Calculated properties

When the potassium iron ruthenium oxide K₂FeRuO₆ (R3m) is calculated with HSE06 (remark: doubtful), the theoretical VBM–CBM gap is 1.37 eV.
When the (101) surface of V8Sn (I4/mmm) (8.6 Å film) is calculated with HISS, the theoretical VBM–CBM gap is 0.00 eV.
When dicopper tin trisulfide (Cu₂SnS₃) (Cm) is calculated with HSE06 (remark: doubtful), the theoretical VBM–CBM gap is 0.54 eV.
We ran DD-r²SCANH on Al6S2OSe6 (Imm2) and found that its theoretical VBM–CBM gap is 4.52 eV.
When the thallium cadmium antimonide TlCdSb (Pnma) is calculated with r²SCAN+SOC, the theoretical VBM–CBM gap is 0.00 eV.
When Cs₂TeCl₄Br₂ (I4/mmm) is calculated with OFR2, the theoretical VBM–CBM gap is 2.42 eV.
When a (001)-oriented film of yttrium silver sulfide YAgS₂ (thickness ≈ 12 Å, indices referred to the ordered cell) is calculated with HSE06, the theoretical VBM–CBM gap is 2.81 eV.
When the (010) surface of ZnWO4 (P21/c) (4.7 Å film) is calculated with HISS (remark: doubtful: the cells may differ in a second way, such as a distortion that only some of them made, so their differences needn't come from the stated change), the theoretical VBM–CBM gap is 5.22 eV.
When Sn₄SbAs₂(101) surface (I4̄2m) (5.2 Å slab) is calculated with HSE12s, the theoretical VBM–CBM gap is 0.00 eV.
We ran r2SCAN on a (001)-oriented film of intermetallic Fe₂Pt (t ≈ 11 Å, outermost Fe atoms replaced with Ni) and found that its theoretical VBM–CBM gap is 0.00 eV.
We ran LDA on intermetallic CaIrIn₄(001) surface (Pmma) (7.4 Å slab) and found that its theoretical VBM–CBM gap is 0.00 eV.
When Mg₂Cd₂S₃Te(112̄0) surface (R3m) (10.5 Å slab) is calculated with r2SCAN, the theoretical VBM–CBM gap is 1.97 eV.
We ran optB86b-vdW on intermetallic Zr₄AuAg (P4/mmm) and found that its theoretical VBM–CBM gap is 0.00 eV.
We ran LDA (VWN) on intermetallic MoRh₃Zn₂ (P4/mmm) and found that its theoretical VBM–CBM gap is 0.00 eV.
When intermetallic SrPd₂ZnAl(100) surface (I4̄m2) (6.3 Å slab) is calculated with OFR2, the theoretical VBM–CBM gap is 0.00 eV.
We ran HSE06+D3 on a nanosheet of boron monoselenide (BSe) (P3̄m1) (2-layer) (remark: doubtful: the cell may not be fully relaxed) and found that its theoretical VBM–CBM gap is 3.28 eV.
We ran r2SCAN on Ta2VFe (Pm-3m) and found that its theoretical VBM–CBM gap is 0.00 eV.
We ran HSE06 on intermetallic Ti₄Rh₅Al(101) surface (P4/mmm) (11.5 Å slab) and found that its theoretical VBM–CBM gap is 0.00 eV.
Experiment gives PdCu3 (Fm-3m) a band gap of 0 eV (a metal, no gap). We ran HISS+SOC on intermetallic PdCu₃ (I4/mmm) and found that its theoretical VBM–CBM gap is 0.00 eV.
We ran HSE06 on Hg₅S₂Te₃(100) surface (I4̄m2) (4.4 Å slab) (remark: doubtful: the cells may differ in a second way, such as a distortion that only some of them made, so their differences needn't come from the stated change) and found that its theoretical VBM–CBM gap is 1.58 eV.
When a nanosheet of In₄S₂Se₃Te (Pm) (2-layer) is calculated with r²SCAN+D4, the theoretical VBM–CBM gap is 0.16 eV.
When Ga₃B₂P₃Sb₂ (R3m) is calculated with vdW-DF2, the theoretical VBM–CBM gap is 0.00 eV.
We ran HSE12s on a nanosheet of V₂CAs₂ (R3̄m) (2-layer) and found that its theoretical VBM–CBM gap is 0.00 eV.
We ran HSE06 on the (111) face of cesium cerium iodide Cs₂CeI₆ (Fm3̄m) (13.6 Å slab) and found that its theoretical VBM–CBM gap is 1.93 eV.